DFT results

Within r²SCAN+D3(BJ), Sb2SiO5 (Imm2) is found to have a computed lowest direct bandgap of 1.602 eV.